Computed values

Sr2CuO3 (Immm, no. 71), H substitutional on O (next to 1 Cu), substituted fraction x = 1/15
functional: PBEsol
substitution energy E_sub: 3.39 eV

KNbO3 (Amm2), Cs substituting for K, 1 in 6
functional: r²SCAN+rVV10
substitution energy E_sub: 1.28 eV

Mo2SnS6 (P3m1, no. 156), vanadium substitutional on Mo (site 1 of 2), substituted fraction x = 1/8
functional: LDA
remark: doubtful: it includes the strain energy of another functional's geometry
substitution energy E_sub: -0.14 eV

LiCuAl2Se4 (I-4, no. 82), Zn substitutional on Li, substituted fraction x = 1/8
functional: optB88-vdW
remark: doubtful: it includes the strain energy of another functional's geometry
substitution energy E_sub: 3.23 eV

Pt, Mo at a substitutional site, substituted fraction x = 1/27
functional: r2SCAN
remark: doubtful
substitution energy E_sub: -1.66 eV

Sr3Cu2Zn2As4 (P-3m1), Ni substituting for Cu, 1 in 6
functional: PET-OMat-S (machine-learned potential)
substitution energy E_sub: 0.19 eV

HfSn2PtS8 (P3m1, no. 156), Se substitutional on S (site 6 of 8), substituted fraction x = 1/24
functional: PBEsol
remark: doubtful: it includes the strain energy of another functional's geometry
substitution energy E_sub: 0.22 eV

Mg2Si (Fm-3m, no. 225), In substitutional on Mg, substituted fraction x = 1/16
functional: r2SCAN
remark: doubtful
substitution energy E_sub: 0.87 eV

Y6AsSe5 (C2/m), Cl substituting for Se (site 2 of 3), 1 in 15
functional: LDA
remark: doubtful: it includes the strain energy of another functional's geometry
substitution energy E_sub: 0.87 eV

γ-InSe, Re substitutional on In (site 2 of 2), substituted fraction x = 1/14
functional: r²SCAN+rVV10
substitution energy E_sub: 4.21 eV

Y3Sb2Se (P-3m1), S substituting for Se, 1 in 4
functional: HSE06
substitution energy E_sub: -0.14 eV

In2Ga6As5Sb3 (P3m1), Se substituting for Sb (next to 1 Ga and 3 In), 1 in 9
functional: vdW-DF-C09
remark: doubtful: it includes the strain energy of another functional's geometry
substitution energy E_sub: -0.80 eV

La5CoSn (P4/mmm), Rh substituting for Co, 1 in 4
functional: BEEF-vdW
remark: doubtful: it includes the strain energy of another functional's geometry
substitution energy E_sub: -1.34 eV

Sc4AgCu2Ga (R-3m), Pd substituting for Ag, 1 in 4
functional: r2SCAN
substitution energy E_sub: -1.40 eV

ordered YSc0.5In0.5N2 (C2/m, no. 12), Mg substitutional on In, substituted fraction x = 1/4
functional: r2SCAN
substitution energy E_sub: -0.57 eV

Zr2AuAl2 (C2/m), Cd substituting for Au, 1 in 6
functional: OFR2
remark: doubtful: it includes the strain energy of another functional's geometry
substitution energy E_sub: 1.33 eV

CuAl2-type FeSn2, Na substitutional on Fe, substituted fraction x = 1/8
functional: r2SCAN
remark: not the ground state
substitution energy E_sub: 0.51 eV

CdI2-type SnSe2, Ti substitutional on Sn, substituted fraction x = 1/9
functional: HSE06
remark: doubtful: it includes the strain energy of another functional's geometry
substitution energy E_sub: -2.10 eV

ScIn2S4 (Imma, no. 74), Sn substitutional on In (4-fold site), substituted fraction x = 1/8
functional: PBEsol
substitution energy E_sub: 0.31 eV

orthorhombic La2CoO4 (Cmce), S substituting for O (6-fold site), 1 in 16
functional: vdW-DF2
remark: doubtful: it includes the strain energy of another functional's geometry
substitution energy E_sub: 3.95 eV

Cs2PdH2 (I4/mmm, no. 139), Sr substitutional on Cs, substituted fraction x = 1/10
functional: optB88-vdW
remark: doubtful: it includes the strain energy of another functional's geometry
substitution energy E_sub: -0.23 eV

NaNb3O8 (Pmmn, no. 59), Ta substitutional on Nb (4-fold site), substituted fraction x = 1/12
functional: HSE06
remark: doubtful: two programs disagree under PBEsol
substitution energy E_sub: -0.58 eV

Ca3Ir2Ga (R-3c, no. 167), Li substitutional on Ga, substituted fraction x = 1/4
functional: rev-vdW-DF2
remark: doubtful: it includes the strain energy of another functional's geometry
substitution energy E_sub: 1.63 eV

CoPt3Ni2Si6 (P4mm), Fe substituting for Ni (site 1 of 2), 1 in 8
functional: AM05
remark: doubtful: it includes the strain energy of another functional's geometry
substitution energy E_sub: -0.04 eV

WMn2 (Fd-3m, no. 227), Fe substitutional on Mn, substituted fraction x = 1/16
functional: r2SCAN
substitution energy E_sub: 0.20 eV

PtAg3 (P-6m2, no. 187), Ni substitutional on Pt, substituted fraction x = 1/9
functional: r²SCAN+rVV10
remark: doubtful: it includes the strain energy of another functional's geometry
substitution energy E_sub: 0.83 eV

YZr3C2S2 (P3m1, no. 156), P substitutional on C (next to 6 Zr), substituted fraction x = 1/8
functional: HSE06
substitution energy E_sub: -0.30 eV

LiNbO3 (Pm, no. 6), N substitutional on O (2-fold site), substituted fraction x = 1/18
functional: PBEsol
substitution energy E_sub: 5.31 eV

Zr2CrIr2CuAl2 (P-4m2, no. 115), Pt substitutional on Ir (site 2 of 2), substituted fraction x = 1/8
functional: MACE-MPA-0 (machine-learned potential)
substitution energy E_sub: -0.28 eV

CdZn4O5 (I-4m2), Ga substituting for Cd, 1 in 5
functional: r2SCAN
substitution energy E_sub: -1.59 eV

Sc2Rh5GaB2 (P4/mbm, no. 127), Al substitutional on B, substituted fraction x = 1/8
functional: HSE06
substitution energy E_sub: 0.74 eV

TiVO3 (P1, no. 1), Pt substitutional on Ti (site 3 of 4), substituted fraction x = 1/8
functional: WC
remark: not the ground state; doubtful: it includes the strain energy of another functional's geometry
substitution energy E_sub: 6.85 eV